Calculated properties

At the r2SCAN level, an excess Ag atom in non-crystalline Zn2SiO4 (net charge +1, mean of the cells) (remark: a learned potential made the glass) shows a Bader charge of Ag (at the transition state of migration) of 0.65 e, a net spin moment (at the transition state of migration) of 0.0 μB, a distance from Ag to its nearest atom (at the transition state of migration) of 2.33 Å and a strain energy of the glass (at the transition state of migration) of 1.46 eV.